When the W-O pair (W on Cu's site and interstitial O) in Cu in No. 225 (108-site supercell, pair separation 1.89 Å, 3 common host neighbors, O coordinated by 3 Cu) is calculated with PBEsol on rescaled r2SCAN geometries (remark: not checked against measurements), the binding energy (positive for attraction) is 0.481 eV.